Computed values

Formula	Space group	Method	Formation energy [eV per atom]
cubic Ni2MnMg	Fm-3m	DFT (r2SCAN)	-0.20
orthorhombic MoYN2	Pnma	DFT (r2SCAN)	-1.31
triclinic WAg2Ba2Te5	P-1	DFT (r2SCAN)	-0.87
monoclinic TiCrPt2O6	Pm	r2SCAN+U	-1.83
tetragonal NbNi2O5	I4mm	r2SCAN+U	-1.71
trigonal BeMgS2	P3m1	r2SCAN+rVV10	-1.42
Cu3CdSbS5	P3	r2SCAN+rVV10	-0.35
monoclinic YGeO3	P21/c	DFT (r2SCAN)	-2.64
trigonal FeRbSiO4	P31c	r2SCAN+U	-2.44
SrAuSnF7	Pmmm	DFT (r2SCAN)	-2.71
TaPt3	Pm-3m	DFT (r2SCAN)	-0.57
rhombohedral CrSiO7Te	R-3m	r2SCAN+rVV10	-1.78